Calculated properties

PBEsol on r2SCAN+rVV10 geometries predicts that an unsupported (112) nanosheet comprising 8 cationic layers of t-Hf0.5Zr0.5O2 (P42/nmc) (1 H2O adsorbed on each side of the slab per 37 Å² cell, Hf and Zr on alternating planes, indexed to a 3.6 × 3.6 × 5.2 Å bulk cell) (remark: not checked against measurements) has an energy of the crystal that it was cut from relative to the bulk monoclinic (P21/c) phase of 106.6 meV per cation.
LDA on r2SCAN+rVV10 geometries predicts that an unsupported 5-cation-layer ZrO2 (111) slab cleaved from the centrosymmetric orthorhombic Pbcn phase (O exchanged for NH on both surfaces at 2 per 48 Å² each, indexed to lattice parameters 5.0, 5.6 and 5.2 Å) (remark: not checked against measurements) has an energy of the crystal that it was cut from relative to the bulk monoclinic (P21/c) phase of 198.1 meV per cation.
PBEsol on r2SCAN+rVV10 geometries predicts that a Pca2_1 HfO2 (001) slab in vacuum (12 cation layers) (polar axis ∥ c, adsorbate-free, P+ and P− faces refer to the as-cut slab) (remark: not checked against measurements) has an energy of the crystal that it was cut from relative to the bulk monoclinic (P21/c) phase of 60.0 meV per cation.